r2SCAN+rVV10 predicts that the Cd<sub>2</sub>Sn<sub>2</sub>SbAs<sub>3</sub>(001) surface in No. 5 (outermost layer Sb, subsurface Cd and, on the other side, outermost layer Cd, subsurface As) has an average surface formation energy of 0.70 J/m^2 and a directionally averaged mean tensile surface stress f of 1.3 N/m.

r2SCAN meta-GGA predicts that the (111) surface of Cu7Al in Fm-3m (ending in Cu3Al over 4 Cu and, on the other side, ending in 4 Cu over Cu3Al) has an average surface formation energy of 1.54 J/m^2 and a directionally averaged mean tensile surface stress f of 2.1 N/m.

r2SCAN+rVV10 gives the Y<sub>5</sub>Sb<sub>3</sub>(10-11) surface in No. 193 (outermost layer 2 Y, subsurface Sb and, on the other side, outermost layer Sb, subsurface Y) an average surface formation energy of 1.20 J/m^2 and a directionally averaged mean tensile surface stress f of 1.1 N/m.

r2SCAN meta-GGA predicts that the Er<sub>2</sub>Mg<sub>2</sub>Ru(001) surface in No. 139 (outermost layer Mg, subsurface Mg and, on the other side, outermost layer Er, subsurface Ru) has an average surface formation energy of 0.81 J/m^2 and a directionally averaged mean tensile surface stress f of 0.8 N/m.

r2SCAN meta-GGA predicts that the Sc<sub>6</sub>AsS<sub>4</sub>(001) surface in No. 63 (outermost layer Sc, subsurface S and, on the other side, outermost layer S, subsurface Sc and ScAs) has an average surface formation energy of 1.13 J/m^2 and a directionally averaged mean tensile surface stress f of 0.8 N/m.

r2SCAN meta-GGA gives the ZrRh<sub>4</sub>Zn<sub>2</sub>Ga(100) surface in No. 123 (outermost layer ZrRh<sub>2</sub>Zn, subsurface Rh<sub>2</sub>ZnGa and, on the other side, outermost layer Rh<sub>2</sub>ZnGa, subsurface ZrRh<sub>2</sub>Zn) an average surface formation energy of 1.98 J/m^2 and a directionally averaged mean tensile surface stress f of 3.1 N/m.

r2SCAN meta-GGA predicts that the (100) surface of Zr4Co3Rh in Pm (ending in Zr over Co and, on the other side, ending in Zr over Rh) has an average surface formation energy of 1.84 J/m^2 and a directionally averaged mean tensile surface stress f of 2.4 N/m.

r2SCAN meta-GGA predicts that the YScCu<sub>2</sub>As<sub>4</sub>(102) surface in No. 99 (outermost layer half a plane of As, subsurface Cu and, on the other side, outermost layer half a plane of As, subsurface ScCu) has an average surface formation energy of 0.95 J/m^2 and a directionally averaged mean tensile surface stress f of 0.7 N/m.

r2SCAN+U predicts that the Mg<sub>7</sub>NiO<sub>8</sub>(001) surface in No. 123 (outermost layer Mg<sub>2</sub>O<sub>2</sub>, subsurface MgNiO<sub>2</sub> and, on the other side, outermost layer Mg<sub>2</sub>O<sub>2</sub>, subsurface Mg<sub>2</sub>O<sub>2</sub> and MgNiO<sub>2</sub>) has an average surface formation energy of 1.07 J/m^2, an onset of empty surface states below the bulk CB edge of 0.17 eV and a directionally averaged mean tensile surface stress f of 3.4 N/m.

r2SCAN meta-GGA predicts that the LaVOSe<sub>2</sub>(100) surface in No. 12 (outermost layer O, subsurface La and, on the other side, outermost layer Se, subsurface Se and 2 V) has an average surface formation energy of 0.85 J/m^2 and a directionally averaged mean tensile surface stress f of 0.4 N/m.

r2SCAN meta-GGA gives the ordered Mg<sub>0.8</sub>Cd<sub>0.2</sub>S(01-11) surface in No. 156 (outermost layer Mg, subsurface S, Mg and S and, on the other side, outermost layer Cd, subsurface S, Cd and S) an average surface formation energy of 0.70 J/m^2 and a directionally averaged mean tensile surface stress f of -0.2 N/m.

r2SCAN meta-GGA gives the BeZnSn<sub>2</sub>As<sub>4</sub>(110) surface in No. 121 (outermost layer half a plane of As, subsurface 2 Sn and, on the other side, outermost layer half a plane of As, subsurface BeZnAs<sub>2</sub>) an average surface formation energy of 0.93 J/m^2 and a directionally averaged mean tensile surface stress f of 0.9 N/m.

r2SCAN meta-GGA gives the (110) surface of HoB12 in Fm-3m (ending in HoB2 over 5 B and, on the other side, ending in 5 B over 5 B) an average surface formation energy of 3.00 J/m^2 and a directionally averaged mean tensile surface stress f of 1.7 N/m.

r2SCAN meta-GGA gives the BaTi<sub>6</sub>O<sub>13</sub>(001) surface in No. 2 (outermost layer 2 O, subsurface Ti and, on the other side, outermost layer BaO, subsurface 3 O) an average surface formation energy of 1.03 J/m^2, an occupied surface-state level above the bulk VBM of 0.12 eV and a directionally averaged mean tensile surface stress f of -0.3 N/m.

r2SCAN meta-GGA gives the V<sub>6</sub>GeSb(110) surface in No. 200 (outermost layer GeSb, subsurface 2 V and, on the other side, outermost layer 2 V, subsurface 2 V and 2 V) an average surface formation energy of 2.36 J/m^2 and a directionally averaged mean tensile surface stress f of 3.4 N/m.

r2SCAN meta-GGA predicts that the (100) surface of Ce4Tm11S22 in C2/m (ending in S over Tm and S and, on the other side, ending in S over Tm) has an average surface formation energy of 0.89 J/m^2 and a directionally averaged mean tensile surface stress f of -0.2 N/m.